DFT results

According to DFT (PBEsol), the FeAlF5 (100) surface (space group Immm, no. 71) (3.6 Å slab) has a calculated energy gap of 0.39 eV.
At the DFT-LDA level, the rhombohedral elemental bismuth (11-20) surface (13.7 Å slab) shows an average DOS within approximately ±0.2 eV of the Fermi level of 0.321 states/eV per atom.
According to PBE+U, Na3LiInVO6 (space group P1) has a volume of 15.3 A^3/atom.
At the PBE+D3(BJ) level, a two-dimensional structure of Hf2ZrS6 (space group R-3, no. 148) (1 layer thick) shows a cleaving energy of 0.39 J m-2.